- NiMgO₂ (P4/mmm), temperature: 300, mass of: Ni, mass: 24.3: Boltzmann equation in r2SCAN+U, with Ni's mass set to 24.3 mean width of the phonons, as a share of their frequency, at 300 K by the Boltzmann equation in r2SCAN+U, with one element's mass changed 0.56 %, share of the lattice thermal conductivity that is tunnelling between modes at 300 K by the Boltzmann equation in r2SCAN+U, with one element's mass changed 0.43 %, share of the heat-carrying phonons' scattering that is by four-phonon collisions at 300 K by the Boltzmann equation in r2SCAN+U, with one element's mass changed 9.9 %, free path beyond which half of the heat is carried at 300 K by the Boltzmann equation in r2SCAN+U, with one element's mass changed 63.8 nm